Calculated properties

With HSE, we obtain for Y2MgBaO5 (No. 71) a theoretical smallest valence-to-conduction band gap at the same k-point of 4.511 eV. With HSE, we obtain for Zn2SnCs2Te4 (No. 12) a theoretical smallest valence-to-conduction band gap at the same k-point of 1.472 eV. Calculations on the (11-20) surface of Cs5CuSb2 (R-3m) (6.3 Å film) with HSE03 yield a theoretical smallest valence-to-conduction band gap at the same k-point of 0.428 eV. With HSE, we obtain for the (010) surface of PbCd3Se2Te2 (Amm2) (10.1 Å film) a theoretical smallest valence-to-conduction band gap at the same k-point of 2.354 eV.